formula, space group, case, theory, remark, result
diffusion of the interstitial C along the Σ5 (310)[001] symmetric tilt grain boundary in fluorite NiSi2, -, -, r2SCAN, not checked against measurements, "migration energy along [001] 1.88 eV; migration energy along [1-30] 2.01 eV; lowest-direction migration energy relative to bulk 1.32 eV; migration barrier in the easiest direction minus the bulk's, plus the segregation energy -1.01 eV"
amorphous phase of In-Ga-Zn-O with 2:3:1 cation stoichiometry, -, "O atom (bonded to 3 In and 1 Zn; 3.21 Å from the defect) at an O vacancy with one H 4.2 Å away (charge -1; as H on metal; the missing O was bonded to 2 In and 2 Ga; the metals nearest to the vacant site are In at 1.6 Å, Zn at 1.8 Å, Ga at 1.9 Å, Ga at 3.1 Å and Ga at 3.6 Å)", r2SCAN, "not checked against measurements; a learned potential made the glass; it may ionize in a larger cell; metals trap two of the electrons, and in HSE06 such forms are almost never as stable as charge +1; without the cell's charged background, about 0.2 eV higher per unit of positive charge; with the core hole its sign may differ", "initial-state O 1s core-level shift (CLS) from the mean O binding energy in the defect-free film -0.54 eV; O 1s binding energy shift in the initial-state approximation, relative to the same atom without the defect -0.19 eV"
reaction HfHCpCl2* → HfCpCl2* + H* on Hf/N-terminated HfN(100), -, -, RPBE//rev-vdW-DF2, -, barrier height from the adsorbed reactant to the transition state 1.00 eV
molybdenum sulfide MoS2, P63/mmc, "2H, (10-10)[-12-10] shear, all other stress components relaxed", r2SCAN+rVV10, on a k-mesh that may miss the band edges; past the first instability in r2SCAN+rVV10, calculated Eg at 17.5% strain in shear 0.73 eV; calculated Eg at 21% strain in shear 0.55 eV; calculated Eg at 24.5% strain in shear 0.32 eV
cobalt silicide CoSi2, -, "open [11-2] step on the (111) surface, fluorite lattice, no reconstruction, one-layer step on terraces that end in a whole Si-Co-Si layer, (597) vicinal cut with 13.2 Å wide terraces, next-to-lowest-energy edge termination in PBEsol at mid chemical potentials whose lowest-coordinated atom is Si with 5 neighbours, stoichiometric edge, for the one Co atom having 5 neighbours within 2.76 Å", PBEsol, -, displacement Δz from the ideal bulk site along the outward normal of the vicinal surface -0.05 Å; mean bond-length relaxation (d − d_bulk)/d_bulk -1.7 %; centroid of the occupied d-projected DOS with respect to EF -1.84 eV
amorphous phase of In-Ga-Zn-O with 3:2:1 cation stoichiometry, -, "O atom (bonded to 1 In, 1 Ga and 2 Zn; 3.22 Å from the defect) at interstitial H (charge -1; as a hydroxyl; nearest metals Ga at 2.5 Å, In at 2.6 Å, Zn at 2.6 Å, Zn at 3.0 Å and In at 3.1 Å)", r2SCAN, "not checked against measurements; a learned potential made the glass; it may ionize in a larger cell; metals trap two of the electrons, and in HSE06 such forms are almost never as stable as charge +1; includes a lasting rearrangement of the glass; without the cell's charged background, about 0.2 eV higher per unit of positive charge; with the core hole its sign may differ", "initial-state O 1s core-level shift (CLS) from the mean O binding energy in the defect-free film 0.16 eV; O 1s binding energy shift in the initial-state approximation, relative to the same atom without the defect -0.06 eV"
gaseous C2H5Cl, -, name: chloroethane, G0W0@ωB97X-D3(BJ)//ωB97X-D3(BJ), not checked against measurements, "ionisation energy of occupied level 7, counted from the highest, degenerate levels grouped 20.7 eV; ionisation energy of occupied level 8, counted from the highest, degenerate levels grouped 23.9 eV; ionisation energy of occupied level 9, counted from the highest, degenerate levels grouped 26.8 eV"
reaction Ir(C2H4)2(acac)(g) + 7 H2O(g) → Ir(s) + 9 CO(g) + 29/2 H2(g), -, acac: acetylacetonate, optB88-vdW//rev-vdW-DF2, "this method missed its lab check, putting depositions too far uphill", "electronic energy change of the reaction, ΔE 13.44 eV; Gibbs free energy change at 200 °C for gaseous reactants and products each at 1 bar 0.48 eV; Gibbs free energy change at 300 °C for gaseous reactants and products each at 1 bar -1.56 eV; Gibbs free energy change at 400 °C for gaseous reactants and products each at 1 bar -3.62 eV"
amorphous Si3N4 with 4.3 NH2/nm² and 4.3 NH/nm², -, "band of the symmetric N-H stretch of hydrogen-bonded NH2 bonded to Si (one mode per cell) at the reacting site after the step N-H* + HfCl4 → N-HfCl3* + HCl, A_cell = 1.2 nm²", r2SCAN+rVV10, "such values missed their lab check in r2SCAN+rVV10; one small patch, and a learned potential made the glass; the product may have lower forms", vibrational frequency in the harmonic approximation 3494 cm^-1; harmonic frequency with H replaced by D 2530 cm^-1
2-atom In cluster on θ-TaN(0001) with a full layer of NH in the sites of the next N, -, most favorable lying-down configuration, PBEsol, an idealized termination, "min. d(In–In), intracluster 3.21 Å; d_min(H_surf) 2.39 Å; net Bader charge of the cluster 1.03 e; cluster net spin magnetic moment from Hirshfeld analysis 0.0 μ_B; E_adh (vs. isolated cluster at its as-adsorbed geometry, positive if bound) 2.32 eV"
Ru-Al compound RuAl, Pm-3m, "random substitution of aluminum by niobium, 11.8 defects per 100 lattice sites, i.e. 24% of the Al sublattice, static lattice, directionally averaged", r2SCAN + Kubo-Greenwood on PBEsol geometries, -, residual electrical resistivity 69.7 μΩ-cm; ρ_res/c (c = defect concentration) 5.9 μΩ cm per % of sites
reaction AlH2(Cp)* → AlH(Cp)* + H* on Al-terminated D023-ZrAl3(110), -, -, optB88-vdW//rev-vdW-DF2, this method puts whole depositions too far uphill, "reaction energy relative to isolated adsorbed species, without coadsorbate interactions 0.25 eV"
bixbyite Y2O3, -, "F-H pair (F(O)–H(i)), charge -1, spin 1/2, about C1 symmetry, nucleus: H with 4 Y at 2.30 to 2.43 Å, 1 F at 2.48 Å and 4 O at 2.55 to 2.63 Å, part of the defect, 4.5 Å from the atom with the most spin", DD-PBE0 on HSE06 geometries, -, ¹H Fermi contact coupling 0.20 MHz; ¹H anisotropic hyperfine constant b (A∥ = a + 2b) 0.38 MHz; Voronoi atomic spin population ρ 0.000 electrons
Ga-Zn-O in the amorphous phase (Ga:Zn at. ratio 2:1), -, "Zn atom (neighbours O at 1.91, 1.97, 2.01 and 2.12 Å; nearest metal Ga at 3.08 Å), pristine, quenched model 5", HSE06 ΔSCF on r2SCAN geometries, not checked against measurements; a learned potential made the glass, ΔBE(Zn 2p) relative to the Zn mean in the defect-free film -0.18 eV
amorphous InGaZnO4 with 6.9 OH per nm², -, "band of the In-O stretch of OH bonded to Al and In (mixed with the bend of OH bonded to Al and In; the lower in wavenumber of 2 such; one mode per cell) at the reacting site before the step O-H* + O-AlMe2* → (O)2AlMe* + CH4 (earlier: AlMe3 monomer binds at O-H and loses Me as CH4), 1.2 nm² cell", r2SCAN+rVV10, "one small patch, and a learned potential made the glass; noisy force constants", Cartesian interatomic force constant along the bond 5.8 eV/Å²
outward S diffusion at Ti5Si3(0001) (Si/Ti termination), -, "areal density 2.1 S atoms/nm², from the strongest binding site no more than 2.15 Å below the surface to the strongest one on it", r2SCAN+rVV10 + harmonic transition-state theory on rescaled rev-vdW-DF2 geometries and vibrations, not checked against measurements; the slab may have a lower magnetic state, log₁₀ rate constant (s⁻¹) at 200 °C -17.9; log₁₀ rate constant (s⁻¹) at 300 °C -12.5; log₁₀ rate constant (s⁻¹) at 400 °C -8.7
zinc-blende GaAs, F-43m, "substitutional Rh impurity at the Ga site (RhGa), total magnetic moment 0 μB for q = +2 and 1 μB for q = +1", DD-r2SCAN, such values missed their lab check, emission FWHM at 0 K for electron capture in charge state +2 0.11 eV
amorphous phase of In-Ga-Zn-O with 1:4:1 cation stoichiometry, -, "O atom (neighbours Ga at 1.85 Å (which has 3 O), Ga at 1.89 Å (4 O), Ga at 1.90 Å (5 O); 2.15 Å from the defect) at an O vacancy holding one H (charge +1; as H on metal; the missing O was bonded to 3 Ga; nearest metals Ga at 1.7 Å, Ga at 1.9 Å, Ga at 2.4 Å, Ga at 3.6 Å and Ga at 3.8 Å)", HSE06 on r2SCAN geometries, such values missed their lab check; a learned potential made the glass, NQCC C_Q for ¹⁷O 6.44 MHz; quadrupole asymmetry parameter η 0.04
a 2-atom W cluster on graphene, -, "lowest form found, unreacted with the surface", r2SCAN+rVV10, this method missed its lab check, energy per atom to break the cluster up completely into isolated adatoms on the surface 1.88 eV; detachment energy of one atom to an isolated adatom 3.77 eV; energy per metal atom referenced to the bulk phase of the metal 5.88 eV; mean adsorption energy per atom relative to free atoms (positive = exothermic) 2.47 eV
clean anatase TiO2(101) surface, -, "Si atom (in Cl2HSi; bonded to H and 2 Cl, and to O of the surface) of reacted SiHCl3 (split into Cl2HSi (on O and Ti) and Cl (on Ti)), θ = 0.86 nm⁻²", r2SCAN on r2SCAN+rVV10 geometries, other products may be lower, "initial-state Bader charge of Si (no core hole) 2.90 e; Bader charge on Si in the core-hole state, including the charge of the hole 2.43 e; adsorbate Bader electron gain in the core-hole state (overstates charge transfer) 0.32"
Si, Fd-3m, "interstitial Si at the Frank partial of vacancy type, Burgers vector 1/3⟨111⟩, line along ⟨110⟩, fault plane (111), core structure: 5/7 ring, with every atom fourfold, one defect per 15.4 Å of line", r2SCAN, this method missed its lab check; may include the metastable core's own relaxation, "binding energy to the dislocation (positive = attractive) for a mid-gap Fermi level, charge state 0 at the core and +2 in the bulk 2.82 eV; Eb to the dislocation (q = 0, Eb > 0 attractive) 2.93 eV"
surface reaction AlH3Cl(ads) + NiCl(ads) → AlH2Cl(ads) + NiHCl(ads) on Al-terminated Ni2Al3(10-11), -, -, harmonic transition-state theory on r2SCAN+rVV10//rev-vdW-DF2, the same calculation in rev-vdW-DF2 missed its lab check on barriers, "log10 k_fwd (s⁻¹ per site, unit coverages) at 200 °C 7.0; log10 k_fwd (s⁻¹ per site, unit coverages) at 300 °C 8.0; log10 k_fwd (s⁻¹ per site, unit coverages) at 400 °C 8.8; 300 °C reverse rate constant per site at unit coverages, log10(k/s⁻¹) 8.1"
SiCl2(a) → SiCl(a) + Cl(a) on Si-terminated Mo3Si(110) predosed to a coverage of 14.8 F atoms/nm², -, lateral cell area: 1.35 nm², harmonic transition-state theory on rev-vdW-DF2, "this method missed its lab check on clean surfaces' barriers; the surface itself rearranges; the layer rearranges into a lower form than its reference; the layer has a lower arrangement that the search missed; the barrier may be too high, as the path starts above the reactants' lowest state; counts from the reactant's rearranged layer; the top may be too high, as its layer is in a higher form than the reactant's; may include a further rebuilding of the surface; only an estimate, as no saddle converged", log10 of the forward rate constant in s⁻¹ at 200 °C -1.4; log10 of the forward rate constant in s⁻¹ at 300 °C 0.9; log10 of the forward rate constant in s⁻¹ at 400 °C 2.5
solid MnCl2, R-3m, etch reaction MnCl2(s) + HNMe2(g) → MnCl(NMe2)(g) + HCl(g), HSE06-D3(BJ)//r2SCAN+rVV10, only r2SCAN+rVV10 has a lab check's verdict, overall reaction energy per atom removed 3.78 eV